Q: What does DD-PBE0 on HSE06 geometries give for an oxygen divacancy (VO–VO) in B1 magnesium oxide (charge +1, spin 1/2, about D2h symmetry, nucleus: Mg with 4 O at 2.05 to 2.11 Å, 3.03 Å from the atom with the most spin, mean of 2 alike)?
A: The quadrupole coupling eQVzz/h of ²⁵Mg is 4.64 MHz and the net spin on the atom (in its Voronoi cell) is 0.051 electrons.

Task: estimate the DD-PBE0 on HSE06 geometries result for a Mg-on-Si substitution neighboring an O-on-N substitution (MgSi–ON) in beta-silicon nitride (charge 0, spin 1/2, on the N site with 3 Si at a mean 1.74 Å, about C1 symmetry, nucleus: Mg with 3 N at 1.91 to 2.00 Å and 1 O at 1.96 Å, part of the defect, 2.0 Å from the atom with the most spin) (remark: the sign means little, as η is near 1).
Answer: quadrupole coupling eQVzz/h of ²⁵Mg -9.52 MHz